DFT results

We ran r2SCAN+rVV10 on the etch step (*Ge)2(*GeH)Ge(SH) + HF(g) + H2O(g) → (*Ge)2GeF(SH) + *GeH2 + H2O(g) (HF breaking the Ge-Ge dimer bond, with H2O as the proton's relay) on Ge(100)-(2×1) with one SH and one H on each dimer, all SH on the same side of the dimer row (at the site Ge, initially S at 2.26 Å and Ge at 2.45, 2.46, 2.50 Å, surface cell of 1.28 nm²) and found that its length of the new Ge-F bond in the product is 1.78 Å and its length of the new Ge-H bond in the product is 1.52 Å.